Calculated properties

[rev-vdW-DF2] loss of one F atom from adsorbed SiClF to the surface, forming SiCl* and F*, on Si-terminated Mo5Si3(110): F–Si distance in the transition state, breaking bond = 2.51 Å, ν_imag of the transition state (magnitude, slab frozen) = 42 cm-1, net Bader charge of the adsorbate at the transition state = -0.81 e, ZPE(TS) − ZPE(reactant state) = -0.02 eV
[rev-vdW-DF2] SiH2F2* → SiH2F* + F* on Mo(110) (remark: it probably has a faster way to split): F–Si distance in the transition state, breaking bond = 2.37 Å, ν_imag of the transition state (magnitude, slab frozen) = 192 cm-1, net Bader charge of the adsorbate at the transition state = -1.05 e, ZPE(TS) − ZPE(reactant state) = -0.03 eV
[rev-vdW-DF2] SiClF2* → SiClF* + F* on the Si/Ti-terminated C54-TiSi2(131) surface (lattice parameters a < b < c): F–Si distance in the transition state, breaking bond = 2.17 Å, ν_imag of the transition state (magnitude, slab frozen) = 169 cm-1, net Bader charge of the adsorbate at the transition state = -0.81 e, ZPE(TS) − ZPE(reactant state) = -0.02 eV